Simulation summary

Crystal	Symmetry	Theory	Result
InAl3As3Sb	Amm2, #38	r²SCAN	lattice parameter along the a axis 4.175 angstrom; b 8.358 angstrom; lattice constant c 11.82 angstrom
YZr2Pd9	P4/mmm, #123	r²SCAN	lattice parameter along the a axis 4.029 angstrom; lattice constant c 12.08 angstrom